Computed values

Q: What does r²SCAN+rVV10 give for an unsupported (111) nanosheet comprising 5 cationic layers of orthorhombic Pca21-ZrO2 (bulk polarization along c, 1×2 supercell, F⁻ bound to the positive termination and F in place of O on the negative one, 3 of each per 92 Å² cell) (remark: not checked against measurements)?
A: The Δd_1,2/d_bulk (cation layers counted from the positive-polarization face) is -1.0 %, the Δd_2,3/d_bulk (cation layers counted from the positive-polarization face) is -1.3 %, the Δd_3,4/d_bulk (cation layers counted from the positive-polarization face) is -0.4 % and the Δd_4,5/d_bulk (cation layers counted from the positive-polarization face) is -0.4 %.

Q: What does r²SCAN+rVV10 give for a free-standing (001) film of 6 cation layers cut from tetragonal (P42/nmc) Hf0.5Zr0.5O2 (indexed on a 3.6 × 3.6 × 5.2 Å cell, Hf and Zr in alternate planes, with 1 × (3 O replaced by 2 N) on each face per 26 Å² cell) (remark: not checked against measurements; the film left that phase as it relaxed, and what it became depends on the search)?
A: The deviation of the cation interplanar spacing d_1,2 from its bulk value (planes indexed from the surface, averaged over the two film surfaces) is -4.7 %, the deviation of the cation interplanar spacing d_2,3 from its bulk value (planes indexed from the surface, averaged over the two film surfaces) is 0.3 % and the deviation of the cation interplanar spacing d_3,4 from its bulk value (planes indexed from the surface, averaged over the two film surfaces) is 1.2 %.

Q: What does r²SCAN+rVV10 give for an unsupported (-111) nanosheet comprising 5 cationic layers of m-HfO2 (P21/c) (each face with 4 O exchanged for NH per 44 Å²) (remark: not checked against measurements)?
A: The deviation of the cation interplanar spacing d_1,2 from its bulk value (planes indexed from the surface, averaged over the two film surfaces) is -0.5 % and the deviation of the cation interplanar spacing d_2,3 from its bulk value (planes indexed from the surface, averaged over the two film surfaces) is 0.4 %.

Task: estimate the r²SCAN+rVV10 result for an isolated Al2O3(010) slab of 3 cation layers built from the θ phase (C2/m) (pristine surface, indexed using lattice parameters 11.8, 2.9 and 5.6 Å) (remark: this method missed its lab check; the film left that phase as it relaxed, and what it became depends on the search).
Answer: deviation of the cation interplanar spacing d_1,2 from its bulk value (planes indexed from the surface, averaged over the two film surfaces) 2.2 %